CsAu2P (Cmcm), (010) surface, 7.2 Å film | PET-MAD-S 1.6 (machine-learned potential) | surface energy 0.20 J m-2
KBaTa2O6 (Fm-3m), neutral N interstitial, 30-atom cell, from the pure elements | GGA-PBEsol | energy of formation 2.98 eV
cubic barium tin oxide, B incorporated on the Sn sublattice, 1 out of 8 | r2SCAN+rVV10 | total spin moment ms of the cell 1 Bohr magnetons | maximum site-projected spin moment 0.224 Bohr magnetons
VPd₃ (P6₃/mmc), (0001) facet, 4.4 Å thick film | PBEsol+SOC | net magnetization 0.37 μB per atom